AuAsTe in P-1, neutral interstitial hydrogen, 30 atoms/cell; PBEsol; maximum change in position of a host atom: 0.741 Å
Cd2HgSeTe2 in P3m1, neutral interstitial hydrogen, 36 atoms/cell; r2SCAN; maximum change in position of a host atom: 0.502 Å